{"compound": "CsIO3", "space_group": "R3m", "system": "neutral O vacancy, 35-atom cell, from the pure elements", "method": "r²SCAN+D3(BJ)-ATM", "remark": "doubtful: it includes the strain energy of another functional's geometry", "ΔE_f [eV]": 1.88}
{"compound": "CdCl6Sn", "system": "neutral Sn vacancy in a sheet, 32-atom simulation cell, with respect to the elemental phases", "method": "DFT-PBE", "ΔE_f [eV]": 8.51}